DFT results

| Compound | Space group | System | Method | Calculated direct gap E<sub>g</sub>,dir [eV] |
|---|---|---|---|---|
| trigonal BrCs<sub>3</sub>F<sub>2</sub> | P-3m1 | biaxially strained by -3% in the (10-10) plane | HSE06 | 5.528 |